Within r²SCAN, MoCrGaC [P63mc] is found to have a net magnetic moment μ of 0.00 μB/atom.